Simulation summary

loss of one Br atom from adsorbed SiH2Br to the surface, forming SiH2* and Br*, on Si-terminated TiSi2 (C54) (111) was studied in r2SCAN+rVV10//rev-vdW-DF2 (remark: the same calculation in rev-vdW-DF2 missed its lab check), where its activation barrier from the adsorbed reactant equals 0.09 eV.

the reaction Ru(dmbd)(CO)* → Ru(dmbd)* + CO* on Ru(10-11) (dmbd: 2,3-dimethylbutadiene) was studied in rev-vdW-DF2 (remark: this method missed its lab check), where its activation barrier from the adsorbed reactant equals 0.34 eV.

the reaction BHN(C(CH3)(NCH3))(CH3)* → Me-amd* + BH* on Ir(111) (Me-amd: N,N'-dimethylacetamidinate) was studied in RPBE//rev-vdW-DF2, where its activation barrier from the adsorbed reactant equals 0.29 eV.

Within optB88-vdW//rev-vdW-DF2, Rh(CH2CHCH2)2(ads) → Rh(CH2CHCH2)(ads) + CH2CHCH2(ads) on Rh(111) (remark: the same calculation in rev-vdW-DF2 missed its lab check) is found to have an activation barrier from the adsorbed reactant of 0.36 eV.

Within rev-vdW-DF2, the reaction Mo(OH)* → MoO* + H* on Mo(321) (remark: this method missed its lab check) is found to have an activation barrier from the adsorbed reactant of 0.88 eV.

Within rev-vdW-DF2, the dissociation of adsorbed Sc(C2H5)Cl2 into adsorbed Sc(C2H4)Cl2 and H on the Al/Sc-terminated Al3Sc(111) surface (remark: this method missed its lab check; the barrier may be too low, as DFT didn't follow the whole path) is found to have an activation barrier from the adsorbed reactant of 0.79 eV.

splitting of chemisorbed CH3NH2 into adsorbed CH2NH2 and a hydrogen adatom on Al-terminated Al3Ti(110) was studied in RPBE//rev-vdW-DF2, where its activation barrier from the adsorbed reactant equals 1.81 eV and its energy of the transition state relative to the gas-phase reactant equals 1.24 eV.

MoOCl* → MoO* + Cl* on the Mo/N-terminated β-Mo2N(001) surface was studied in RPBE//rev-vdW-DF2 (remark: the saddle has no imaginary mode on a rigid slab), where its activation barrier from the adsorbed reactant equals 1.17 eV.

the decomposition of the HF adsorbate to F and H adatoms on silicon-terminated tetragonal MoSi2(112) was studied in RPBE//rev-vdW-DF2 (remark: the surface itself rearranges), where its activation barrier from the adsorbed reactant equals 0.49 eV and its energy of the transition state relative to the gas-phase reactant equals 0.40 eV.

the dissociation of adsorbed BO into adsorbed B and O on the Ru/Si-terminated (110) surface of CsCl-type RuSi was studied in rev-vdW-DF2 (remark: this method missed its lab check; the surface itself rearranges), where its activation barrier from the adsorbed reactant equals 2.29 eV.

Within RPBE//rev-vdW-DF2, the surface reaction CH3N(C)CH2C_ads → CH3NC_ads + CH2C_ads at the Al/Co-terminated (110) surface of CoAl is found to have an activation barrier from the adsorbed reactant of 0.98 eV.

Within r2SCAN+rVV10//rev-vdW-DF2, the surface reaction CH2OH_ads → CH2_ads + OH_ads at the N/Ti-terminated (100) surface of TiN (remark: the same calculation in rev-vdW-DF2 missed its lab check) is found to have an activation barrier from the adsorbed reactant of 0.72 eV.